ZrN [Fm-3m], Br trapped at a vacancy of N, Br next to 6 Zr and 12 N, including the vacancy's formation, Br taken from Br2 gas, removed N referred to the pure element / RPBE on rescaled r²SCAN geometries (remark: not checked against measurements) / solution energy without ZPE correction 6.02 eV / solution energy including r2SCAN zero-point energy 6.06 eV
zinc-blende GaAs [F4̄3m], complex formed by interstitial H and Mg at the Ga position (Hᵢ–Mg_Ga), charge -1, spin 1/2, about Cs symmetry, nucleus: Mg with 1 H at 2.08 Å and 4 As at 2.53 to 2.58 Å, part of the defect, 2.08 Å from the atom with the most spin / DFT-HSE06 (remark: this charge is never the stable one; not fully relaxed; the isotropic part lacks core polarization) / ²⁵Mg isotropic hyperfine coupling constant -3.14 MHz / axial component b of the ²⁵Mg hyperfine tensor (A_∥ = A_iso + 2b) -0.32 MHz
cubic NiSi₂ [Fm3̄m], Bi at the Ni position (Bi_Ni) / RPBE on r²SCAN geometries (remark: not checked against measurements) / defect formation energy of dissolved Bi, chemical potentials fixed by bulk Bi and bulk Ni 6.46 eV
hexagonal AlN [P6₃mc], H substituting for N at a mixed (a+c) threading dislocation, Burgers vector 1/3⟨11-23⟩, line along [0001], glide plane (1-100), lowest core structure found, one defect per 10.0 Å of line / DFT-r2SCAN / d_NN(H) at the dislocation core, q = +2 1.70 Å / net atomic charge of H at the dislocation core from Löwdin population analysis, charge state +2 -0.20 e / core-centre distance of the minimum-energy site, charge +2 4.5 Å / excess Voronoi cell volume in the defect-free core at its preferred segregation site (charge state +2) 3.4 %
F-covered monoclinic HfO₂(1̄11), 18.3 F atoms/nm², reaction Hf(SCH3)2* + F* + CH3SH(g) → Hf(SCH3)3* + HF(g) at a top Hf atom (originally bonded to 6 F; already out on the surface, 6.3 Å from its lattice site), in a rebuilt form of the surface, 1.31 nm² cell / HSE06-D3(BJ)//r²SCAN+rVV10 (remark: not checked against measurements; includes a rearrangement of the surface; the surface has many rebuilt forms, and lower ones may exist; the surface is metastable, as it has a lower form) / reaction energy for uptake of the ligand 0.66 eV
adlayer of acac on the Al/Ru-terminated RuAl(110) surface, 1.01 nm² cell, acac: acetylacetonate / r²SCAN+rVV10//rev-vdW-DF2 (remark: not checked against measurements; the surface itself rearranges; the slab's lower magnetic state isn't used) / coverage-dependent average formation energy per adsorbate, θ = 4.9 nm⁻², relative to CH₄, H₂O and H₂ in the gas phase 5.39 eV
Nb substituting for Zr in amorphous Ru₅₀Zr₅₀, mean over sites / DFT-r2SCAN (remark: not checked against measurements; a learned potential made the glass; only 1 site gave a value; sites were chosen for an easy hop of the host's atom) / defect-pair binding energy with a neighbouring V_Zr (positive: attractive, negative: repulsive) -0.12 eV / vacancy-mediated migration barrier into an adjacent Zr vacancy 0.57 eV
the reaction Al(CH3CH(CH2)CH3)2(EtCp)* → Al(CH3CH(CH2)CH3)(EtCp)* + CH3CH(CH2)CH3* on Al-terminated NiAl(100) / harmonic transition-state theory on RPBE//rev-vdW-DF2 (remark: no saddle was found on the path) / log10 of the reaction probability per incident gas molecule at 300 °C -2.9